Computed values

Crystal, Space group, Case, Method, Remark, Result
amorphous oxide with a metal composition of In:Ga:Zn = 1:1:4, -, "Zn atom (bonded to 4 O; to 5 O without the defect; 2.52 Å from the defect) at interstitial H (charge -1; as a hydroxyl; nearest metals Zn at 2.5 Å, Zn at 2.5 Å, In at 2.7 Å, Zn at 2.7 Å and Zn at 2.8 Å)", r2SCAN, "such values missed their lab check; a learned potential made the glass; metals trap two of the electrons, and in HSE06 such forms are almost never as stable as charge +1; includes a lasting rearrangement of the glass", C_Q(⁶⁷Zn) -15.1 MHz; quadrupolar asymmetry parameter ηQ 0.86
pentatungsten trisilicide, I4/mcm, "W5Si3 structure, under uniaxial tensile stress along [110]", r2SCAN, -, lateral strain in the [001] direction at 1% elongation -0.3 %; lateral strain in the [001] direction at 2.5% elongation -0.6 %; lateral strain in the [001] direction at 5% elongation -1.2 %; lateral strain in the [001] direction at 7.5% elongation -1.8 %; lateral strain in the [001] direction at 10% elongation -2.4 %
polar orthorhombic (Pca21) ZrO2 with Be on 3.12% of the cation sites and compensating vacancies on 1.56% of the O sites, -, "(111) film at -2% biaxial strain, one quasi-random Zr31BeO63 cell", r2SCAN+rVV10, -, "d_polar, anion average, referenced to fluorite sites 0.286 Å"
the second transition state in the aqueous oxidation of the Si-Ge bond of SiH(GeH3)(OH)-GeH3 (a cluster model of SiGe) by H2O2 with HF, -, "3 further explicit waters, etchant at 1 mol/L, its parts already together, multistep oxidation; at this point: Ge-O forms, Si-Ge breaks, O-O breaks and 3 H transfers", ωB97M-V/SMD//B3LYP-D4, -, bond order (Wiberg) of the Si–Ge linkage to the departing fragment 0.66; partial charge on the central Si from IAO population analysis 0.92 e; IAO charge on the leaving Ge 0.13 e
bare La2O3(0001) in its hexagonal polymorph, -, "ordered monolayer of the thiol C6H6S (R-SH → RS* + H*, R = phenyl, H* on a surface anion)", BEEF-vdW on rev-vdW-DF2 geometries, "not checked against measurements; a small difference, which magnifies errors; at one density or more, includes a rearrangement of the surface", differential reaction energy per molecule from 2.99 to 3.74 molecules/nm² (negative = favorable) -2.8 eV; differential reaction energy per molecule from 3.74 to 4.99 molecules/nm² (negative = favorable) 1.6 eV
the second intermediate in the aqueous oxidation of the Al-N bond of Al(OH)2(H2O)-NH2 (a cluster model of AlN) by Br2, -, "3 further explicit waters, etchant at 1 mol/L, multistep oxidation; at this point: with the bond whole and no new group other than water on the metal after the oxidant has split", ωB97M-V/SMD//B3LYP-D4, -, bond order (Wiberg) of the Al–N linkage to the departing fragment 0.32; partial charge on the central Al from IAO population analysis 1.49 e; IAO charge on the leaving N -0.68 e
rock salt ZnO with Na on 8.33% of the cation sites and In on 8.33% of the cation sites, -, "stress-free, one quasi-random Zn40Na4In4O48 cell", HSE06 on r2SCAN+rVV10 geometries, the same calculation in r2SCAN+rVV10 missed its lab check, E − Ewz 155.7 meV per formula unit
tetragonal rutile tin dioxide, -, "niobium-zinc pair (Nb_Sn–Zn_Sn), charge 0, spin 1/2, about Cs symmetry, nucleus: Sn with 6 O at 2.00 to 2.17 Å, 2.17 Å from the atom with the most spin", HSE06, the isotropic part lacks core polarization, ¹¹⁹Sn isotropic hyperfine parameter 116 MHz; ¹¹⁹Sn dipolar hyperfine coupling T (A∥ = a_iso + 2T) 6.22 MHz
amorphous Ga2O3, -, "Ga atom (bonded to 4 O; 3.46 Å from the defect) at an O vacancy with one H 3.0 Å away (charge -1; as H on metal; the missing O was bonded to 3 Ga; the metals nearest to the vacant site are Ga at 1.5 Å, Ga at 1.8 Å, Ga at 2.3 Å, Ga at 3.2 Å and Ga at 3.5 Å)", HSE06 on r2SCAN geometries, such values missed their lab check; a learned potential made the glass; metals trap two of the electrons, gallium-71 quadrupolar coupling C_Q 20.2 MHz
FeF3(01-12) at its fivefold site, -, "reaction Fe* + 3 F* + HCl(g) → Fe vacancy + FeF2Cl(g) + HF(g) at a top Fe atom (originally bonded to 5 F), 1.33 nm² surface cell", rev-vdW-DF2//r2SCAN+rVV10, r2SCAN+rVV10 missed its lab check on which materials etch, ΔE_overall per atom removed 3.58 eV
a single Zn adatom at a close-packed step of V(110), -, -, RPBE, the same calculation in r2SCAN+rVV10 missed its lab check on barriers, "Ehrlich-Schwoebel (ES) barrier, hopping mechanism, as descent saddle minus terrace saddle 0.433 eV; excess energy of the exchange-descent transition state over the terrace-diffusion transition state 0.505 eV"
polar orthorhombic (Pca21) Hf0.5Zr0.5O2 with Sr on 3.12% of the cation sites and compensating vacancies on 1.56% of the O sites, -, "(001) film at -1% biaxial strain, one quasi-random Zr16Hf15SrO63 cell, uniform polarization reversal with oxygen crossing the cation planes, through Pbcm", r2SCAN+rVV10, -, transition-state cell volume normalised by the number of cation sites 32.83 Å3; calculated band gap (at the transition state) 3.90 eV
Si(001)–SiO2 interface model 3, -, "Si atom (bonded to 2 O at 1.65 Å, 1 B at 1.98 Å and 1 Si at 2.41 Å; bonded to the added B; 0.5 Å into the amorphous SiO2 from the interface) at a Si dangling bond (backed by three Si, a centre of the Pb family) with B in place of the Si (charge 0; 1.2 Å into the Si from the interface) in a stack", HSE06, one small model of the interface, ground-state Si partial charge from intrinsic atomic orbitals 1.18 e
shorted capacitor of tetragonal (P42/nmc) HfO2 (100) between O-ended RuO2(100) electrodes, -, "8 cation planes thick, clamped to the polar phase's lattice, pseudocubic indices, fourfold axis in the plane along the polar phase's long axis, rutile RuO2 strained to fit the film, abrupt single-domain model", PBEsol with a finer k-mesh on r2SCAN+rVV10 geometries, the same calculation in HSE06 missed its lab check; the film's middle turned polar; an electrode reconstructed, mean of the top- and bottom-electrode barrier heights for electrons 2.63 eV; EF − E_VBM (mean of both interfaces) 1.71 eV
"initially bare amorphous HfO2, then modified (added HBr: 7.5 per nm²)", -, "recoil ejection of Br from the surface, kick along the outward normal to the Br atom, which has no covalent bonds to the surface and lies 2.23 Å below the highest atom, 1.19 nm² cell at 0 K", RPBE on r2SCAN geometries, "not checked against measurements; it's an ion on the surface but leaves neutral, so this includes moving an electron; a learned potential made the glass", unrelaxed removal energy of neutral Br (all atoms fixed) 4.52 eV
amorphous In-Ga-O with In:Ga = 2:1, -, "In atom (neighbours O at 2.10, 2.11, 2.17, 2.43, 2.44 and 2.55 Å; H at 1.96 Å; nearest metal Ga at 3.20 Å; 1.96 Å from the defect) at interstitial H (charge -1; as H on metal; nearest metals In at 2.0 Å, In at 2.0 Å, Ga at 3.0 Å, Ga at 3.2 Å and In at 3.5 Å)", r2SCAN, "not checked against measurements; a learned potential made the glass; usually not the lowest form at this charge; includes a lasting rearrangement of the glass; without the cell's charged background, about 0.2 eV higher per unit of positive charge; with the core hole its sign may differ", initial-state In 1s core-level shift (CLS) from the mean In binding energy in the defect-free film 0.01 eV; initial-state indium 1s core-electron binding energy minus that of the same atom without the defect -0.13 eV
zircon-type hafnium silicate, -, "phosphorus-yttrium pair (P_Si–Y_Hf), charge -1, spin 1/2, about C1 symmetry, nucleus: O with 1 P at 1.61 Å and 2 Hf at 2.19 to 2.30 Å, 1.61 Å from the atom with the most spin", HSE06, this charge is never the stable one, ¹⁷O A-tensor eigenvalue of smallest magnitude -23.5 MHz; ¹⁷O A-tensor eigenvalue of intermediate magnitude -23.8 MHz; principal component of A(¹⁷O) with the largest absolute value -40.5 MHz; core-polarization contribution to the ¹⁷O isotropic hyperfine coupling constant 3.66 MHz
W diffusion along the Σ3 (112)[1-10] symmetric tilt grain boundary in fcc Ir, -, -, PBEsol, the same calculation in r2SCAN missed its lab check, "[1-10] diffusion activation energy, migration plus any defect formation 3.70 eV; [11-1] diffusion activation energy, migration plus any defect formation 3.87 eV; activation energy in the easiest direction minus the bulk value -1.46 eV; lowest grain-boundary diffusion activation energy relative to bulk, including the segregation energy -1.51 eV"
reaction CH2CH* → C2H2* + H* on Si-terminated ZrSi2(021) (axes c < a < b), -, -, optB88-vdW//rev-vdW-DF2, the same calculation in rev-vdW-DF2 missed its lab check, "forward barrier Ea,fwd, referenced to the adsorbed reactant 0.95 eV"
amorphous In-Ga-O with In:Ga = 1:2, -, "Ga atom (bonded to 5 O; 3.43 Å from the defect) at an O vacancy holding two H (charge 0; as two H on metals; the missing O was bonded to 1 In and 2 Ga; nearest metals Ga at 2.0 Å, Ga at 2.2 Å, In at 2.3 Å, Ga at 2.8 Å and Ga at 3.5 Å)", HSE06 on r2SCAN geometries, "such values missed their lab check; a learned potential made the glass; the sign means little, as η is near 1", gallium-71 quadrupolar coupling C_Q -23.2 MHz
a bilayer of WSiGeN4 (N-Ge-N-W-N-Si-N from the bottom) on MoSi2N4 midway between AbBcBbA BaAcAaB and AbBcBbA CbBaBbC stacking, -, "sites lettered from the bottom, anions in capitals, strained to a common lattice", optB86b-vdW, not checked against measurements, "relative stacking energy, referenced to AbBcBbA BaAcAaB 30.30 meV per unit cell; interlayer spacing d (between the facing atomic planes) 3.026 Å; electrostatic potential offset between vacuum plateaus (top minus bottom) 552.1 mV"
gas-phase dissociative ionization e⁻ + AlMe2(NMe2) → AlMe2 + NMe2⁺ (rearranged) + 2 e⁻, -, -, r2SCAN-D4//ωB97X-D3(BJ), not checked against measurements, minimum energy thermochemically required for the reaction at 0 K 9.77 eV
solid Fe(C20H28) (C20H28 has SMILES CC(C)(C)C([c-]1cccc1)C([c-]1cccc1)C(C)(C)C), -, "molecular crystal, space group C2, 3 formula units per primitive cell, an ordered model of a disordered crystal", r2SCAN+rVV10//rev-vdW-DF2, the same calculation in rev-vdW-DF2 missed its lab check on differences between like compounds, magnitude of the static lattice energy (vibrations neglected) 117.8 kJ/mol; sublimation enthalpy at 298 K from the static energy with a −2RT correction 112.9 kJ/mol
zinc-blende gallium arsenide, F-43m, "nitrogen-zinc pair (N_As–Zn_Ga), charge -1, C3v symmetry, local vibrational mode: the 2nd highest of 2", HSE06 at r2SCAN's lattice, -, "harmonic mode frequency ω (64-site supercell, Brillouin zone sampled at one point) 436 1/cm"